DFT results

Ba₂CdWO₆ (C2/m) by DFT-HSE06 -> calculated VBM–CBM gap 4.61 eV
Fe₃Pd₂Pt (Cmmm) by DFT-r2SCAN -> interband ε_2 at 3 eV 14, interband ε_2 at 5 eV 6.4
Pb2ReO5 (P2/c) by DFT-r2SCAN -> formation energy relative to the convex hull 30 meV per atom, energy of cohesion 4.93 eV per atom, density ρ 9.83 g/cc, ΔH_f (incl. SOC) -1.424 eV per atom
NaAg₃O₂ (Ibam) by DFT-r2SCAN -> average electron effective mass 1.10 m₀
V₂Mn₄Al₃ (P3̄m1) by DFT-r2SCAN -> formation enthalpy -0.34 eV per atom
V2MoO6 (P42/mnm) by r2SCAN+U -> interband ε_2 at 0.5 eV 6.7, interband ε_2 at 0.75 eV 5.7, interband ε_2 at 1 eV 4.3, interband ε_2 at 1.25 eV 4.1, interband ε_2 at 1.5 eV 4.1, interband ε_2 at 2 eV 1.9
La₆UO₁₂ (R3̄) by r2SCAN shifted to the HSE06 gap -> E_onset (direct absorption, α = 1/μm) 4.47 eV, calculated offset of the absorption onset above the band gap 0.73 eV, E_onset (direct absorption, α = 10/μm) 4.92 eV, α at 589 nm (direct transitions only) 0.00 per μm, photovoltaic efficiency limit of a 0.5 μm film from direct optical transitions 0.1 %
RbK(O₂)₃ (C2/m) by DFT-r2SCAN -> V/N 17.9 Å³ per atom
K2TiOS2 (C2/c) by DFT-r2SCAN -> formation energy relative to the convex hull 48 meV per atom, energy of cohesion 4.49 eV per atom, density ρ 2.52 g/cc
ScHf (P6̄m2) by DFT-r2SCAN -> free-carrier plasma frequency 3.46 eV, root-mean-square Fermi velocity 3.09 ×10⁵ m/s, figure of merit ρ_0λ 13.5 ×10⁻¹⁶ Ω m², smallest intraband plasma frequency 3.44 eV, Drude plasma energy (maximum over directions) 3.50 eV, ρλ along the most favorable axis 12.8 ×10⁻¹⁶ Ω m²
Li₄Sn₃Se₈ (R3̄m) by DFT-r2SCAN -> n-type DOS effective mass 0.78 m₀, effective density of states for electrons at T = 300 K 1.7e+19 cm⁻³, ΔE to next CB 0.00 eV, effective mass of holes 1.2 m₀, hole DOS mass m_dh 6.2 m₀, valence band effective density of states N_v at 300 K 3.9e+20 cm⁻³
Y₆PtTe₂ (P6̄2m) by r2SCAN+rVV10 -> Y–Pt nearest-neighbor distance 2.85 Å, Y–Te nearest-neighbor distance 3.23 Å